PBEsol run on Pd3AuSn2 (P-3m1) finished: near-Fermi-level density of states (DOS, window half-width ≈ 0.2 eV) = 0.352 states/eV per atom
PET-OMAD-S (machine-learned potential) run on CMo2N3Ti2 (R3m) (remark: without LO-TO splitting) finished: highest-frequency Γ mode without LO–TO splitting = 687 1/cm
PBE run on Ca2O6SiTi (P4/mmm), P4/mmm ordering, 33% unlike pairs finished: ρ = 3.944 g/cm³, mean nearest-neighbor separation = 1.980 Å
PBEsol run on ordered PbHf0.5Ti0.5S3 (Pmm2) (remark: doubtful) finished: orientationally averaged effective hole mass (harmonic average) = 0.579 mₑ
r²SCAN run on GeO8Si2Ti (P-1), pressurized to 12 GPa finished: cell parameter a = 4.293 Å, b = 5.068 Å, c lattice constant = 5.078 Å, ρ = 4.982 g/cm³, mean nearest-neighbor separation = 1.776 Å, shortest center-to-vertex distance in the Si coordination polyhedron = 1.734 Å
PET-MAD-S 1.6 (machine-learned potential) run on Ga4AlAs5 (I-4m2) finished: atomic volume = 23 Å^3/atom
HSE06 run on CaGaGeH (P3m1) finished: computed lowest direct bandgap = 1.513 eV
HSE06@PBE run on HfZrO4 (R-3m) finished: computed E_g = 5.5 eV